{"compound": "MgScGaO₄", "space_group": "Imma", "system": "vanadium substitutional on Mg", "method": "r2SCAN with HSE06 band edges", "zero phonon line (electron capture at charge +2) [eV]": 2.58, "relaxation energy (electron capture at charge +2) [eV]": 0.90, "mean phonon energy (electron capture at charge +2) [meV]": 78, "lower bound on the Huang Rhys factor (electron capture at charge +2)": 11.6, "classical barrier to nonradiative capture (electron capture at charge +2) [eV]": 0.78, "emission peak if radiative (electron capture at charge +2) [eV]": 1.68}
{"compound": "YScSb", "space_group": "P4/nmm", "method": "r²SCAN", "Curie temperature [K]": 75}
{"compound": "HfRhIrIn", "space_group": "I4̄m2", "method": "r²SCAN", "field gradient Vzz (Hf) [×10²¹ V/m²]": -3.38, "quadrupole coupling size (Hf) [MHz]": 275, "highest NQR line (Hf) [MHz]": 59.0, "field gradient Vzz (Rh) [×10²¹ V/m²]": 0.32}
{"compound": "LaIrGa₅", "space_group": "P4/mmm", "method": "r²SCAN", "quadrupole coupling size (Ir) [MHz]": 41.1, "highest NQR line (Ir) [MHz]": 20.5}
{"compound": "KV(SO4)2", "space_group": "C2/m", "method": "r2SCAN + SOC", "orbital moments (spins along [0.27 −0.07 1], V) [μB]": -0.037, "orbital moments (spins along [−0.02 1 0.03], V) [μB]": -0.037}
{"compound": "BaLaCuTe₃", "space_group": "Pnma", "method": "r2SCAN+rVV10 and r2SCAN", "hole polaron mass [m_e]": 0.78}
{"compound": "AgGaGeS4", "space_group": "I-4", "method": "r²SCAN", "rms displacement along one axis at 298 K (Ag) [Å]": 0.152, "rms displacement along one axis at 298 K (Ga) [Å]": 0.102, "rms displacement along one axis at 298 K (Ge) [Å]": 0.099, "rms displacement along one axis at 298 K (S) [Å]": 0.111}
{"compound": "AlVO₄", "space_group": "C2/m", "system": "Mo substitutional on vanadium (Mo_V), in the growth limit that most favours this defect", "method": "r2SCAN with HSE06 band edges", "remark": "further charges may be stable", "formation energy with Fermi level in mid gap [eV]": -0.80}
{"compound": "antimony(0001)/calcium fluoride (110) interface", "method": "r2SCAN+rVV10", "spacing [Å]": 3.02}
{"compound": "CaY₃Ti₄O₁₂", "space_group": "P1", "method": "r2SCAN+U", "effective density of valence states at 300 K [per cm³]": 3.6e+20}
{"compound": "Rb2K6Au2O", "space_group": "P-31m", "method": "r²SCAN", "field gradient Vzz (Au) [×10²¹ V/m²]": -5.39, "field gradient's asymmetry (Au)": 0.00, "quadrupole coupling size (Au) [MHz]": 71.3, "highest NQR line (Au) [MHz]": 35.7}
{"compound": "Cs2CoCrSe4", "space_group": "Fddd", "method": "r2SCAN+rVV10", "mean Bader charge (Cs) [e]": 0.81, "mean Bader charge (Co) [e]": 0.69, "mean Bader charge (Cr) [e]": 1.15, "mean Bader charge (Se) [e]": -0.86}
{"compound": "Ba2VN3", "space_group": "Cmce", "system": "Ni on V's site, in the growth that favours it most", "method": "r2SCAN with HSE06 band edges", "formation energy with Fermi level at valence band top (charge +2) [eV]": 0.04, "formation energy with Fermi level at valence band top (charge +1) [eV]": 0.51}
{"compound": "Ba3PaO6", "space_group": "R-3", "method": "HSE06", "calculated band gap [eV]": 0.51}
{"compound": "(O₂)RhF₅", "space_group": "C2/m", "method": "r2SCAN+rVV10", "mean Bader basin volume (Rh) [Å³]": 9.8, "mean Bader basin volume (O) [Å³]": 12.8, "mean Bader basin volume (F) [Å³]": 14.1}
{"compound": "ordered Hf₀.₅Ti₁.₅P", "space_group": "I4mm", "system": "neutral missing Hf atom (v_Hf), hafnium-rich environment", "method": "r²SCAN", "remark": "ends as Ti on Hf's site beside a vacancy of Ti", "change of net moment [μB]": 0.3}
{"compound": "Na4CoAuO5", "space_group": "Cmcm", "method": "r2SCAN+U", "field gradient Vzz (Au) [×10²¹ V/m²]": 20.5, "field gradient's asymmetry (Au)": 0.51}
{"compound": "Zr₂Ni₂AlSb", "space_group": "I4̄2d", "method": "r²SCAN", "hole polaron mass [m_e]": 1.4}
{"compound": "Hf₃NbMn₄", "space_group": "Pmmm", "method": "r²SCAN", "Curie temperature [K]": 547, "magnon bandwidth [meV]": 518, "spin wave stiffness [meV Å²]": 594, "exchange stiffness [pJ/m]": 11}
{"compound": "GaPSeS₃", "space_group": "P1", "method": "r²SCAN", "rms displacement along one axis at 0 K (Ga) [Å]": 0.045, "rms displacement along one axis at 0 K (P) [Å]": 0.047, "rms displacement along one axis at 0 K (Se) [Å]": 0.047, "rms displacement along one axis at 0 K (S) [Å]": 0.056}
{"compound": "AuGa2 on AlP(001)", "method": "r2SCAN with HSE06 band edges", "remark": "this method failed a lab check: a barrier's change between two contacts on one III–V crystal; this method failed a lab check: a barrier's change between two nitrides or other such compounds on Si or Ge", "electron barrier [eV]": 1.06, "hole barrier [eV]": 1.20}
{"compound": "La₃PN", "space_group": "P2₁/m", "method": "r2SCAN+rVV10", "nearest neighbours (La–N) [Å]": 2.31, "nearest neighbours (La–P) [Å]": 2.92}
{"compound": "monoclinic indium niobate (010)/orthorhombic barium iodide (101) interface", "method": "r2SCAN+rVV10", "interface dipole [eV]": -1.58}
{"compound": "RbAuO₂", "space_group": "Cmcm", "method": "r²SCAN", "field gradient Vzz (Au) [×10²¹ V/m²]": -13.4, "field gradient's asymmetry (Au)": 0.62}
{"compound": "Ca2H3Br", "space_group": "P-3m1", "system": "at 300 K", "method": "r²SCAN", "four phonon percent of heat carrying phonons scattering": 25, "tunnelling percent of conductivity": 15}
{"compound": "Cu2MgMnS4", "space_group": "I-42m", "method": "r2SCAN + SOC", "orbital moments (spins along c, Mn) [μB]": -0.002, "orbital moments (spins along c, S) [μB]": -0.002, "orbital moments (spins along a, Mn) [μB]": 0.003, "orbital moments (spins along a, S) [μB]": -0.002}
{"compound": "EuAsO₂Cl", "space_group": "P2₁/m", "method": "r2SCAN+U", "Curie temperature [K]": 3.9, "mean field temperature [K]": 6.6, "Curie Weiss temperature [K]": 6.6, "magnon bandwidth [meV]": 0.78, "spin wave stiffness [meV Å²]": 1.3, "exchange stiffness [pJ/m]": 0.04}
{"compound": "IrPdGe2", "space_group": "P21/m", "method": "r²SCAN", "field gradient Vzz (Ir) [×10²¹ V/m²]": 11.5, "field gradient's asymmetry (Ir)": 0.92, "quadrupole coupling size (Ir) [MHz]": 227, "highest NQR line (Ir) [MHz]": 128}
{"compound": "LaMgTe₂", "space_group": "Amm2", "method": "r2SCAN+rVV10", "field gradient's asymmetry (La)": 0.15, "field gradient Vzz (Mg) [×10²¹ V/m²]": -1.49, "field gradient's asymmetry (Mg)": 0.25}
{"compound": "IrPtSn2", "space_group": "Pmma", "system": "193Ir Mössbauer spectrum", "method": "r²SCAN", "quadrupole splitting (Ir) [mm/s]": -4.66, "field gradient Vzz (Ir) [×10²¹ V/m²]": -30.2, "field gradient's asymmetry (Ir)": 0.01}
{"compound": "ZnO", "space_group": "P3m1", "method": "r²SCAN", "rms displacement along one axis at 298 K (Zn) [Å]": 0.087, "rms displacement along one axis at 298 K (O) [Å]": 0.084}
{"compound": "SrGaH₅", "space_group": "Pnma", "system": "temp. 300 K", "method": "r²SCAN", "frequency below which heat is carried (90%) [cm-1]": 300}